Calculated properties

zinc-blende Si0.5Ge0.5, (P_Ge–P_Si) defect complex, ordered alloy, paramagnetic S = 1/2 centre, net charge +1, ~C3v by DD-PBE0 on HSE06 geometries → total germanium spin population 0.22 electrons, total phosphorus spin population 0.55 electrons, total silicon spin population 0.24 electrons